Calculations on an isolated pair of neutral C and In atoms (lowest electronic state found, relative to the separate atoms) with scalar-relativistic Hartree-Fock (remark: not checked against measurements) yield an interaction energy at a separation of 1 Å of 51.24 eV, an interaction energy at a separation of 1.1 Å of 33.91 eV, an interaction energy at a separation of 1.2 Å of 22.60 eV, an interaction energy at a separation of 1.3 Å of 14.98 eV, an interaction energy at a separation of 1.4 Å of 9.599 eV and an interaction energy at a separation of 1.5 Å of 5.862 eV.
Calculations on dissociative electron attachment to gas-phase RuO$_2$Br$_2$ yielding RuOBr$_2$⁻ + O with PBE0-D3(BJ)//ωB97X-D3(BJ) (remark: not checked against measurements) yield a 0 K thermochemical limit for the reaction of 0.73 eV.